Calculated properties

crystal & space group & method & energy separation ΔE to the next valence band [eV] \\
\hline
C$_{8}$H$_{2}$N$_{10}$O$_{9}$ & Fdd2 & r2SCAN+rVV10 & 0.00 \\
ScVO$_{4}$ & Cmcm & r²SCAN & 0.00 \\
CaSn(OH)$_{2}$Br$_{2}$ & P3m1 & r²SCAN & 1.80 \\
Ba$_{2}$SnTe$_{2}$F$_{2}$ & P$\bar{4}$m2 & r2SCAN+rVV10 & 0.89 \\
Cs3LaF6 & C2/m & r²SCAN & 0.01 \\
Ga$_{2}$I$_{3}$ & P2$_{1}$/c & r2SCAN+rVV10 & 0.00 \\
Y$_{2}$GeSe$_{4}$ & Fd$\bar{3}$m & r2SCAN+rVV10 & 0.00 \\
In$_{2}$Te$_{3}$ & Imm2 & r2SCAN+rVV10 & 0.66 \\
Cs$_{2}$LiNbSe$_{4}$ & Fddd & r2SCAN+rVV10 & 0.00 \\
Rb2SnI3Br & Immm & r2SCAN+rVV10 & 1.75 \\
ZnHfN$_{2}$ & R$\bar{3}$m & r²SCAN & 0.00 \\
RaAgTeF & P4/nmm & r2SCAN+rVV10 & 0.00 \\
Na$_{5}$PaS$_{5}$ & C2/m & r²SCAN & 0.01 \\
C$_{14}$H$_{19}$BO$_{4}$ & P2$_{1}$ & r2SCAN+rVV10 & 0.00 \\
Cs$_{2}$PbCu$_{2}$Cl$_{6}$ & C2/m & r2SCAN+rVV10 & 0.01 \\
MgInAlO$_{4}$ & P4$_{1}$22 & r²SCAN & 0.00 \\